With DFT-PBEsol, we obtain for orthorhombic Rh2Cd3In (No. 69) a polycrystalline longitudinal sound velocity of 4.393 km s⁻¹, a transverse sound velocity vt of the polycrystalline aggregate of 2.352 km s⁻¹ and a ΘD (elastic) of 286.4 K. Calculations on monoclinic Ba2PbSiSe6 (No. 5) with PET-MAD-S 1.6 (machine-learned potential) yield a volume per atom of 32 A^3/atom. With PET-OMat-S (machine-learned potential), we obtain for tetragonal HfZrLiZn (No. 99) a lowest zone-centre optic mode frequency (negative when imaginary) of 98.14 1/cm. Calculations on rhombohedral Ba2PCl (No. 166) with DFT-PBEsol (remark: doubtful) yield a directional harmonic mean hole mass ⟨1/mh*⟩⁻¹ of 1.325 m_e. Calculations on trigonal HfZrN (No. 156) with DFT-r2SCAN yield a lattice parameter a of 3.258 Å, a lattice parameter c of 5.212 Å, a crystallographic density Dx of 9.836 g/cm^3 and a mean nearest-neighbor separation of 2.262 Å. With DFT-r2SCAN, we obtain for HgZn4Te5 (I-4m2) (at 8 GPa) (remark: without LO-TO splitting) a highest phonon wavenumber at q = 0 (without LO–TO splitting) of 225 1/cm. With r2SCAN-L, we obtain for Sc4AsN3 (Pm-3m) (remark: doubtful: the cell and its end members may not have kept one structure) a ScN–ScAs mixing energy (Fm-3m endmembers as reference) of 498.5 meV/atom. With MS2, we obtain for hexagonal Ti2VB6 (No. 191) a volume per atom of 8 A^3/atom. Calculations on CdPbSeTe (P3m1) with rVV10 yield a volume per atom of 35 A^3/atom. With MACE-MPA-0 (machine-learned potential), we obtain for YSc2In3Te6 (C2/m) a volume per atom of 32 A^3/atom. Calculations on Rb2Cu2TeSe (Amm2) with DFT-r2SCAN yield a me* of 0.35 m_e. With DFT-r2SCAN, we obtain for cubic Fr2TlInCl6 (No. 225) a direction-averaged optical dielectric constant of 3.154, an orientationally averaged refractive index in the long-wavelength limit of 1.776 and an optical birefringence (extraordinary minus ordinary) of 0.000. Calculations on rhombohedral ordered Ba0.8Ca0.2Se (No. 166) with DFT-HSE06 yield a formation energy of -2.3 eV/atom. Calculations on LiCuGa2Se3S (P1) with r2SCAN+rVV10 yield a formation energy of -0.8 eV/atom. With DFT-HSE06, we obtain for tetragonal Cs2LiAuF6 (No. 139) (+6.75% [110]/[001] shear strain) a computed minimum direct energy gap of 3.891 eV. With TM, we obtain for trigonal InSnCrF6 (No. 143) a net magnetization of 0.3 μB/atom. With HSEsol, we obtain for hexagonal WVRu6 (No. 187) a computed Eg of 0.0 eV. Calculations on tetragonal CdCoS2 (No. 115) with SOGGA (remark: not the ground state) yield a net magnetization of 0.7 μB/atom. Calculations on Cu2AlBSe4 (I-4) (+3% uniaxial strain along [001]) with DFT-r2SCAN yield a lowest zone-centre optic mode frequency (negative when imaginary) of 72.29 1/cm. With PET-MAD-S 1.6 (machine-learned potential), we obtain for hexagonal Sc2CS (No. 194) a formation energy of -1.6 eV/atom. With DFT-r2SCAN, we obtain for ZnSc2In (Pmmm) a volume per atom of 20 A^3/atom. With MACE-MPA-0 (machine-learned potential), we obtain for CuAg8 (I4/mmm) a formation energy of 0.0 eV/atom. With r2SCAN+SOC, we obtain for orthorhombic In3AlSb2As2 (No. 25) a formation energy of -0.3 eV/atom. With DFT-r2SCAN, we obtain for rhombohedral InScZnO4 (No. 160) a directional harmonic mean hole mass ⟨1/mh*⟩⁻¹ of 1.930 m_e.